Computed values

compound & system & theory & remark & ²⁹Si Fermi contact term [MHz] & ²⁹Si anisotropic hyperfine parameter b (with A∥ = a + 2b) [MHz] \\
\hline
Si-I & Zn–Ge defect pair (Zn$_\text{Si}$–Ge$_\text{Si}$), charge -1, spin 1/2, about Cs symmetry, nucleus: Si with 4 Si at 2.35 to 2.36 Å, 5.97 Å from the atom with the most spin & DD-PBE0 on HSE06 geometries & sensitive to the k-mesh; the isotropic part lacks core polarization & -9.06 & -3.52 \\